Computed values

With PBE, we obtain for Cd₂AsCl [P3m1] (-2.4% equibiaxial strain in (0001)) (remark: doubtful) a strain energy of 9.459 meV/atom. With PET-OMat-S+D3(BJ) (machine-learned potential), we obtain for In₃GaSe₂S₂ [P3m1] (-3.6% equibiaxial strain in (0001)) a strain energy of 20.87 meV/atom and a mean in-plane stress (negative in compression) of -3.701 GPa. With SCAN, we obtain for cubic SrTiO₃ (uniaxially strained by +1% along [111]) (remark: doubtful: it includes the strain energy of another functional's geometry) a strain energy of -2.102 meV/atom. Calculations on hexagonal Ge₂Sb₂Te₅ [P-3m1] (uniaxially strained by +0.5% along [1-100]) with rev-vdW-DF2 yield a strain energy of 0.141 meV/atom and an applied uniaxial stress (σ > 0 for tension) of 0.313 GPa.